formula & space group & case & method & remark & result \\
\hline
Y7Sc7Te2Se12 & R3 & far pair & DFT (PBEsol) & - & density of states within about 0.4 eV of the Fermi level 0.561 states/eV per atom \\
Ba2AgB2S6 & C2/m & - & PET-OMAD-S (machine-learned potential) & - & formation energy -1.02 eV/atom \\
Co4NiCu & P3m1 & - & DFT (PBEsol) & - & bulk modulus 218 GPa \\
Hf3 Ru1 Zn2 & - & slab model of the (110) surface, thickness ~9 Å, Os replacing the outermost Ru atoms & DFT (PBEsol) & - & density of states within about 0.2 eV of the Fermi level 0.695 states/eV per atom \\
Ge1 La1 N1 Pd1 & #129 & - & r2SCAN meta-GGA & - & lattice constant a 3.982 Å; lattice constant c 8.863 Å; density 7.844 g/cm³; mean distance to the nearest neighbour 2.157 Å; shortest distance between two atoms 1.890 Å \\
As1 Bi2 S1(11-20) surface & #166 & 4.0 Å thick film & TM & - & density of states within about 0.2 eV of the Fermi level 0.381 states/eV per atom \\
InGaBAs3 & Imm2 & Al substituting for In, 1 in 5 & r2SCAN+rVV10 & doubtful: it includes the strain energy of another functional's geometry & substitution energy -0.79 eV \\
Co7 Ge6 Ti4 & #229 & - & DFT-LDA & - & density of states within about 0.4 eV of the Fermi level 0.756 states/eV per atom \\
Cd4Hg3S6Se & Cm & - & r2SCAN meta-GGA & - & formation energy -0.56 eV/atom \\
BaSrBiF2 & I4mm & (100) surface, 8.2 Å film & HSE12s & doubtful: it includes the strain energy of another functional's geometry & surface energy 0.58 J/m2 \\
Mg1 Rh1 Zn1 Zr1 & #216 & - & MACE-MPA-0 (machine-learned potential) & - & longitudinal speed of sound in a polycrystal 4.894 km/s; transverse speed of sound in a polycrystal 2.543 km/s; elastic Debye temperature 327.5 K \\
IrSnS4 & P2/m & sheet, 2 layers & r2SCAN-L & - & ionization potential 5.79 eV \\